First-principles data

## hexagonal Y2O2S (space group P-3m1)
DFT-r2SCAN results
average Bader volume per Y atom: 13.0 Å³
average Bader volume per O atom: 14.5 Å³
average Bader volume per S atom: 27.1 Å³

## Cu9ZnAl2 (space group P4/mmm)
DFT-r2SCAN results
volume per atom: 12.0 Å3/atom

## C16H14Cl2CuN4S2 (space group P2_1/c)
r2SCAN+rVV10 results
average partial charge on copper by Bader partitioning: 1.00 e
average partial charge on carbon by Bader partitioning: 0.24 e
average partial charge on nitrogen by Bader partitioning: -1.29 e
average partial charge on hydrogen by Bader partitioning: 0.09 e
average partial charge on sulfur by Bader partitioning: 0.13 e
average partial charge on chlorine by Bader partitioning: -0.63 e

## SrY2Sn9 (space group P4/mmm)
DFT-r2SCAN results
Drude plasma frequency: 6.28 eV
r.m.s. Fermi speed: 9.12 ×10⁵ m/s
figure of merit ρ0λ: 12.1 ×10⁻¹⁶ Ω m²
lowest plasma frequency ωp: 6.27 eV
ħω_p (max): 6.29 eV
product of bulk resistivity and mean free path (ρ0λ) along the optimal axis: 11.9 ×10⁻¹⁶ Ω m²

## Ca2CrTaO6 (space group P2_1/m)
r2SCAN+U results
hole effective mass along b: 5.4 m0
effective mass of holes in the [10−1] direction: 14 m0
mh* at 2° from [101]: 27 m0

## La6FeAl2 (space group P-62m)
DFT-r2SCAN results
La 5d PDOS per atom integrated over occupied states: 2.3
band center ε_5d − EF of occupied La states: -1.22 eV
La 4f PDOS per atom integrated over occupied states: 0.1
band center ε_4f − EF of occupied La states: -0.79 eV
Fe 3d PDOS per atom integrated over occupied states: 6.6
band center ε_3d − EF of occupied Fe states: -2.46 eV

## SrCaMgZn (space group F-43m)
DFT-r2SCAN results
real part of the dielectric constant at a wavelength of 633 nm: -5.9
ε″(633 nm): 13

## Y3Mn2N6 (space group I4/mmm)
DFT-r2SCAN results
real part of the dielectric constant at a wavelength of 633 nm: 7.8
ε″(633 nm): 5.5

## Li6RuN4 (space group P4_2/nmc)
DFT-r2SCAN results
electron DOS effective mass: 3.0 m0
effective DOS Nc (T = 300 K): 1.3e+20 per cm³
energy separation to the next conduction band of the same spin: 0.45 eV
effective mass of holes: 3.7 m0
m*_DOS,h: 3.7 m0
Nv at 300 K: 1.8e+20 per cm³

## Bi2MgPdO6 (space group P2_1/c)
DFT-r2SCAN results
K0: 98 GPa

## Zr6Tl2H (space group Fm-3m)
DFT-r2SCAN results
Zr–H nearest-neighbor distance: 2.25 Å
Zr–Tl nearest-neighbor distance: 3.17 Å

## KAuBr4 (space group P2_1/c)
DFT-HSE06 results
computed band gap: 1.70 eV

## NaMnI4 (space group C2/m)
r2SCAN+U+rVV10 results
density of electronic states at εF: 0.41 per eV per atom

## Fe2Pd9Au (space group P4/mmm)
DFT-r2SCAN results
average Bader volume per Fe atom: 10.7 Å³
average Bader volume per Pd atom: 15.4 Å³
average Bader volume per Au atom: 17.4 Å³

## AuAlBi (space group P4/nmm)
DFT-r2SCAN results
average partial charge on gold by Bader partitioning: -2.06 e
average partial charge on aluminum by Bader partitioning: 1.82 e
average partial charge on bismuth by Bader partitioning: 0.24 e

## NaCdPS4 (space group I-4)
r2SCAN+rVV10 results
volume per atom: 26.0 Å3/atom